Calculated properties

We ran r2SCAN meta-GGA on interstitial B at the (211) twin boundary in θ-CuAl2 (solute coverage of 1.36 nm⁻²) (remark: may include another fault beside the boundary) and found that its minimum B-Al distance is 2.17 Å, its minimum B-Cu distance is 2.26 Å and its Δδn (normal expansion, relative to clean GB) is 0.06 Å.